Simulation summary

crystal, symmetry, system, functional, remark, result
EuZrN2, R-3m, -, r2SCAN+U, -, valence energy difference E(3+) − E(2+) -0.06 eV per ion; volume reduction of the trivalent state relative to the divalent state 4.7 %
Ca2Pt, Pnma, -, r²SCAN, -, V/N 26.0 Å³/atom
Ta2Ni2BP, Pmc2_1, -, GGA-PBE, -, crystal density 11.96 g cm⁻³; signed distance to the hull of all other phases (positive above) 27 meV atom⁻¹; cohesive energy (E_coh) 6.60 eV/atom; N(EF) 0.59 per eV per atom
Na2FeRhO4, R-3m, -, r2SCAN+U, the magnetic order is undecided, total magnetic moment per atom 0.62 μB per atom
BaTaSe3, P6_3/mmc, -, HSEsol, -, V/N 25.6 Å³/atom
FeBe, Pm-3m, -, GGA-PBE, -, largest local moment 1.71 μ_B; saturation magnetisation μ_0M_s 1.07 T; absolute value of the spin polarization at EF 77 %; energy of the lowest non-ferromagnetic order relative to the ferromagnetic state 42 meV per magnetic atom
rocksalt SrSe, Fm-3m, -, DD-r2SCANH with spin-orbit coupling, -, difference between the lowest direct and fundamental band gaps (E_dir − Eg) in DD-r2SCANH 0.65 eV
wurtzite-derived CdGeN2, -, -, r²SCAN, -, energy released on O2 uptake 5.25 eV per molecule; gravimetric O2 uptake in the first step 15.0 %
BaPbMnO4, I4mm, "double counting: following, kelvin: 600", PBEsol+DMFT at 600 K, -, share of the density of states projected onto magnetic ions at the poorer gap edge in dynamical mean-field theory (0 if there is no gap or a wide band sets it) 21 %
SiH2F2, Fmm2, -, r2SCAN+D4, -, crystal density 1.75 g cm⁻³; signed distance to the hull of all other phases (positive above) 21 meV atom⁻¹
SrMn2O4, C222_1, -, r2SCAN+U+rVV10, -, ΔHf -2.39 eV/atom
Li3BiO4, I4/mmm, -, r²SCAN, -, theoretical minimum direct band gap 1.80 eV
LiBiW2O8, I-4, -, HSE, -, theoretical bandgap 4.24 eV
RaMnO2, Cmce, -, r2SCAN+U, -, crystal density 7.37 g cm⁻³; signed distance to the hull of all other phases (positive above) 26 meV atom⁻¹
NaLiCrO4, Cmcm, -, r²SCAN, -, crystal density 2.88 g cm⁻³; cohesive energy (E_coh) 4.58 eV/atom
La3Ni2TaO9, P-3m1, -, r2SCAN+U, -, ΔHf -2.98 eV/atom
Mn3Fe3W2O12, P1, -, r2SCAN+U, -, crystal density 6.53 g cm⁻³; signed distance to the hull of all other phases (positive above) 40 meV atom⁻¹
K4Au3, I-43d, -, GGA-PBE, -, total magnetic moment per atom 0.00 μB per atom
Fe3F8·2H2O, C2/m, -, r2SCAN+U, the magnetic order is undecided, largest local moment 4.07 μ_B; saturation magnetisation μ_0M_s 0.25 T; energy of the lowest non-ferromagnetic order relative to the ferromagnetic state -76 meV per magnetic atom
NaSbTe2, R-3m, -, "diffusion Monte Carlo on cohesion (with LDA's fixed nodes, against r2SCAN)", -, ΔE_coh (DMC − DFT) 0.02 eV/atom
CaZn2F6, P4_2/mnm, -, r²SCAN, -, total magnetic moment per atom 0.00 μB per atom
LaNiO3, R-3c, -, r²SCAN, -, largest local moment 0.98 μ_B; saturation magnetisation μ_0M_s 0.21 T; absolute value of the spin polarization at EF 100 %
LiOCN, R3m, compare: mixture, BEEF-vdW against the same mixture, -, formation energy from competing phases (BEEF-vdW) 107 meV atom⁻¹
CrNiAs, Pnma, -, GGA-PBE, -, ΔHf -0.22 eV/atom